* uncovered Cu(111) surface, etch step NF3(g) → F (on 3 Cu) + NF2 (on 1 Cu) (NF3 breaking its N-F bond), 0.88 nm² supercell: r2SCAN+rVV10 (remark: a structure isn't fully relaxed) F-N separation at the saddle point (bond broken in the reaction) 1.61 angstrom, lower bound for the TS imaginary mode (magnitude) 454 cm⁻¹